Calculated properties

Crystal	Space group	System	Theory	Remark	Result
Ti₇As₂S₂	Imm2, #44	neutral Ti-site vacancy (3-fold site), 33-atom supercell, elemental reference states	HSE06 hybrid DFT	doubtful: it includes the strain energy of another functional's geometry	energy of formation 2.75 eV
GaSi₂GeC₃N	Pm, #6	-	r2SCAN meta-GGA	-	heat of formation -0.28 eV atom⁻¹